Simulation summary

Mn substitution for Si at the (101) TB of C54 TiSi2, Si replaced by the solute 2.1 Å from the plane of the boundary, one solute every 0.80 nm², axes a, b, c in order of increasing length | r2SCAN (remark: not checked against measurements) | ΔE_seg from a substitutional site in bulk TiSi2 (negative = attractive) -0.17 eV